Simulation summary

compound & symmetry & functional & result \\
\hline
LaHfGe3 & P63/mmc & DFT-r2SCAN & calculated band gap with spin-orbit coupling 0.00 eV \\
ordered Hf$_{0.5}$Zr$_{1.5}$Ni & Fmm2, orthorhombic & DFT-r2SCAN & interband ε2 (0.5 eV) 119; interband ε2 (0.75 eV) 91; interband ε2 (1 eV) 55; interband ε2 (1.25 eV) 44; interband ε2 (1.5 eV) 34; interband ε2 (2 eV) 23 \\
Sc2SbTe & P4/mmm & r2SCAN+rVV10 & mean Bader basin volume (Sc) 12.3 Å³; mean Bader basin volume (Sb) 38.5 Å³; mean Bader basin volume (Te) 37.2 Å³ \\
YMg$_{5}$ & P4/mmm, tetragonal & DFT-r2SCAN & largest spin moment within a sphere 0.26 μB \\